Calculated properties

1. Si(111), with one Cl on each top Si atom, one impact of a neutral 25 eV Ar atom, incident along the normal, aimed at a point 0.1 Å from the highest Si atom, on a line that passes 0.10 Å from Cl 2.1 Å above the top and 0.10 Å from Si at the top, slab at 0 K, at the moment of the greatest force on the projectile: PBEsol on r²SCAN geometries (remark: not checked against measurements; one trajectory, not a mean) system potential energy measured from that of the unperturbed target and the free projectile 12.87 eV